First-principles data

We ran HSE06 on C substituting for N paired with Ti substituting for Al in wurtzite AlN [P6₃mc] (charge +1, spin 1/2, about C3v symmetry, nucleus: Al with 4 N at 1.89 to 1.90 Å, 4.32 Å from the atom with the most spin, mean of 6 alike) (remark: the sign means little, as η is near 1) and found that its quadrupole coupling constant C_Q(²⁷Al) is 1.20 MHz and its asymmetry parameter of the electric-field-gradient (EFG) tensor is 1.